Simulation summary

crystal & space group & system & theory & remark & result \\
\hline
NbVC(010) & C2/m, monoclinic & 4.5 Å film & GGA-PBEsol & - & average DOS within approximately ±0.2 eV of the Fermi level 0.766 states/eV per atom \\
Zr$_{2}$Zn$_{3}$(100) & Fdd2, orthorhombic & 4.6 Å film & r2SCAN meta-GGA & - & average DOS within approximately ±0.2 eV of the Fermi level 0.854 states/eV per atom \\
Ti8In & I4/mmm & (001) surface, 7.8 Å film & r2SCAN meta-GGA & - & average DOS within approximately ±0.2 eV of the Fermi level 1.261 states/eV per atom \\
VFeGa(110) & I4mm, tetragonal & 18.1 Å film & r2SCAN meta-GGA & - & average DOS within approximately ±0.2 eV of the Fermi level 0.705 states/eV per atom \\
CsCl-type SmTl(110) & - & 5.5 Å film & GGA-PBEsol & - & average DOS within approximately ±0.2 eV of the Fermi level 5.676 states/eV per atom; spin polarization around the Fermi energy 88.49 %; largest on-site spin moment 5.821 Bohr magnetons \\
Sr$_{2}$CoPtO$_{6}$(100) & I4/m, tetragonal & 7.9 Å film & DFT-LDA & - & average DOS within approximately ±0.2 eV of the Fermi level 0.668 states/eV per atom; spin polarization around the Fermi energy -35.10 %; largest on-site spin moment 1.879 Bohr magnetons \\
LiNbO3-type LiReO$_{3}$ & - & - & AM05 & - & average DOS within approximately ±0.2 eV of the Fermi level 0.471 states/eV per atom \\
Au$_{5}$Zn$_{2}$Ga$_{2}$(100) & C2/m, monoclinic & 13.8 Å film & GGA-PBEsol & - & average DOS within approximately ±0.2 eV of the Fermi level 0.338 states/eV per atom \\
SrAgGe$_{3}$(100) & I4mm, tetragonal & 9.1 Å film & r2SCAN+D3(BJ) & doubtful & average DOS within approximately ±0.2 eV of the Fermi level 0.257 states/eV per atom \\
ZrTa$_{2}$Al$_{4}$(101) & I4/mmm, tetragonal & 12.6 Å film & vdW-DF-cx & - & average DOS within approximately ±0.2 eV of the Fermi level 0.572 states/eV per atom \\
BaAg$_{3}$Sn & I4mm, tetragonal & - & mTASK & - & average DOS within approximately ±0.2 eV of the Fermi level 0.345 states/eV per atom \\
MgZnIn & - & slab model of the (11-20) surface, about 9 Å thick & optB86b-vdW & doubtful & average DOS within approximately ±0.2 eV of the Fermi level 0.489 states/eV per atom \\
Hf$_{2}$Zr$_{2}$VSe$_{10}$ & C2/m, monoclinic & two-dimensional crystal, 2 layers & optB88-vdW & - & average DOS within approximately ±0.2 eV of the Fermi level 0.362 states/eV per atom; spin polarization around the Fermi energy 83.97 %; largest on-site spin moment 1.383 Bohr magnetons \\
Ta$_{6}$Nb(10-11) & R-3, rhombohedral & 8.2 Å film & r2SCAN+SOC & - & average DOS within approximately ±0.2 eV of the Fermi level 1.224 states/eV per atom \\
V & Pm-3n & - & DFT-LDA & - & average DOS within approximately ±0.2 eV of the Fermi level 1.459 states/eV per atom \\
orthorhombic AgNbSe3 (silver niobium selenide) & Cmcm & - & r2SCAN meta-GGA & - & average DOS within approximately ±0.2 eV of the Fermi level 0.069 states/eV per atom \\